With RPBE//rev-vdW-DF2, we obtain for adsorbed Hf(NH₂)Br₂ on Hf/N-terminated HfN(100) (remark: the same calculation in rev-vdW-DF2 missed its lab check) a formation energy (against Hf(s), HBr(g), NH3(g) and H2(g)) of -4.56 eV. Calculations on Si–N bond cleavage in Si(CH₃)₃-NHSiH₃ (a cluster model of SiCN) by aqueous F⁻ in the presence of NH₄⁺ (3 additional explicit water molecules, 1 M preassociated etchant, associative pathway) with ωB97M-V/C-PCM//B3LYP-D4 (remark: this method missed its lab check; in ωB97M-V/SMD it lies below a neighboring minimum, so is no barrier from that side) yield a Gibbs energy of the second transition state relative to the separated reactants (Si-N breaks, 25 °C) of 37.7 kJ/mol. Calculations on a Zn atom (bonded to 4 O; 3.00 Å from the defect) at an O vacancy with one H 2.2 Å away (charge -1; as H on metal; the missing O was bonded to 1 In and 2 Ga; the metals nearest to the vacant site are Ga at 1.0 Å, Ga at 1.8 Å, In at 2.7 Å, In at 3.0 Å and Zn at 3.4 Å) in amorphous mixed oxide of indium, gallium and zinc in the atomic proportions 2:1:1 with HSE06 on r2SCAN geometries (remark: such values missed their lab check; a learned potential made the glass; metals trap two of the electrons, and in HSE06 such forms are almost never as stable as charge +1) yield a quadrupole coupling C_Q of ⁶⁷Zn of -14.1 MHz. Calculations on single Sr atom on S-deficient freestanding monolayer 1T-PtS₂, with a closest pair of S atoms removed from the top and bottom surfaces with RPBE on r2SCAN+rVV10 geometries (remark: not checked against measurements; the empty opening is metastable) yield a barrier to pass through the sheet from where it lands of 2.55 eV. Calculations on a complex of an iron dopant on a gallium site and a fluorine interstitial defect (Fe(Ga)–Fᵢ) in wurtzite GaN (P6₃mc, #186) (net magnetization 4 μB (q = 0), 5 μB (q = -1)) with DD-r2SCAN + one-dimensional multiphonon theory with HSE06 coupling (remark: the same atoms are lower as another defect; other routes probably dominate; such values missed their lab check badly, and real capture can be far faster) yield a direct multiphonon capture cross-section at 300 K (electron capture at charge 0) of 2.6e-24 cm². With RPBE//rev-vdW-DF2, we obtain for cleavage of AlI₃* into AlI₂* + I* on an Al₃Ti(110) slab terminated by Al and pre-covered by 3.6 N(CH₃)₂ per nm² (A = 1.4 nm²) (remark: the layer rearranges into a higher form than its reference, and a lower one may exist; the barrier may be too high, as the path starts above the reactants' lowest state; the saddle has no imaginary mode on a rigid slab; the reactant is unbound in this method, so this means little) an activation barrier from the adsorbed reactant of 1.01 eV. Calculations on the prereaction complex for gas-phase formation of Rh(CH₃O)F₅ and HF from RhF₆ and CH₃OH by protonolysis (multiplicity = 4) with ωB97X-D3(BJ) yield an entropy at 298 K and 1 bar relative to the separated reactants of -120.5 J/(mol K), a total Hirshfeld charge on the first reactant's atoms of -0.42 e and a net spin population on the first reactant's atoms of 2.00. With DFT (PBEsol), we obtain for the Σ3 (11-1)/(-1-15)[1-10] asymmetric tilt grain boundary in fcc Cu (stretched perpendicular to the GB plane at 0 K, in-plane lattice parameters fixed, bicrystal of 39 sites, 2.5 Å minimum width, GBs 14 Å apart, energy cutoff of 450 eV, strain measured from the undoped bicrystal length, tension taken as positive) (remark: a rearranged structure's, as it has already given way in part) a normal stress (at 12% strain) of 16.7 GPa, a normal stress (at 15% strain) of 19.0 GPa, a normal stress (at 15.75% strain) of 19.4 GPa and a normal stress (at 16.5% strain) of 15.4 GPa. With PBEsol on rescaled r2SCAN geometries, we obtain for O at a vacancy trap on the Si sublattice of cobalt silicide (CoSi₂) (Fm3̄m, #225) (O coordinated by 1 Si and 2 Co) (remark: not checked against measurements) a binding energy of interstitial O to the vacancy (positive if they attract, without zero-point energy) of 0.52 eV and a binding energy of interstitial O to the vacancy (positive if they attract, with zero-point energy from r2SCAN) of 0.52 eV. With r2SCAN on HSE06 geometries, we obtain for a complex of an aluminum dopant on a hafnium site and a hydrogen interstitial defect (Al(Hf)–Hᵢ) in ferroelectric orthorhombic HfO₂ (charge +1, spin 1/2, about C1 symmetry, nucleus: O with 1 H at 0.98 Å, 1 Al at 1.94 Å and 2 Hf at 2.37 to 2.57 Å, 2.73 Å from the atom with the most spin) (remark: a lower, rearranged state exists; the electron may be partly the host's own; in a test radical the isotropic part was over 25% off the all-electron value) an isotropic ¹⁷O hyperfine coupling a of -7.53 MHz and an axial ¹⁷O hyperfine coupling b (A∥ = a + 2b) of -4.62 MHz. Calculations on the gas-phase protolysis Cu(P(CH3)3)Cp + N2H4 → Cu(P(CH3)3)(NH2NH) + CpH with PBE0-D3(BJ)//ωB97X-D3(BJ) (remark: the same calculation in ωB97M-V missed its lab check on activation energies; the saddle lies below the separated products) yield an activation enthalpy at 298 K (from separated reactants, singlet path) of 80.2 kJ/mol. With ωB97X-D3(BJ), we obtain for the transition state of the gas-phase ligand exchange Cu(P(CH3)3)Cp + Al(CH3)3 → Cu(P(CH3)3)(CH3) + Al(CH3)2Cp (singlet path, step 1 of 2) a magnitude of the imaginary frequency of 55 cm-1 and a total Hirshfeld charge on the first reactant's atoms of 0.32 e.